Simulation summary

Compound  Method  Remark  Reaction threshold energy from thermochemistry at 0 K [eV]
gas-phase dissociative ionization e⁻ + SbCl2(OMe) → SbCl(OMe)⁺ + Cl + 2 e⁻  r²SCAN-D4//ωB97X-D3(BJ)  not checked against measurements  11.17
gas-phase dissociative electron attachment e⁻ + SnCp(OH) → Sn(OH) + Cp⁻  B2GP-PLYP-D3(BJ)//ωB97X-D3(BJ)  not checked against measurements  0.98
electron-impact dissociative attachment of AlCl(NH₃) gas forming Al(NH₃) and Cl⁻  CCSD(T)//ωB97X-D3(BJ)  not checked against measurements; a structure keeps a stray imaginary mode  1.60
gas-phase dissociative ionization e⁻ + SiMe3Br → SiMe3 + Br⁺ + 2 e⁻  ωB97M-V//ωB97X-D3(BJ)  not checked against measurements  16.06
the gas-phase dissociative electron attachment e⁻ + Co(CO)(NO)(OH2) → Co(CO)(NO)⁻ + H2O  B2GP-PLYP-D3(BJ)//ωB97X-D3(BJ)  not checked against measurements  -0.87
MoF₃Cl⁻ + F dissociation channel of electron attachment to an isolated MoF₄Cl molecule  PBE0-D3(BJ)//ωB97X-D3(BJ)  not checked against measurements  1.41
SiFI⁻ + Br dissociation channel of electron attachment to an isolated SiFBrI molecule  B2GP-PLYP-D3(BJ)//ωB97X-D3(BJ)  not checked against measurements  1.04
gas-phase dissociative ionization e⁻ + Se(NHMe)2 → Se(NHMe)⁺ + NHMe + 2 e⁻  r²SCAN-D4//ωB97X-D3(BJ)  not checked against measurements  10.01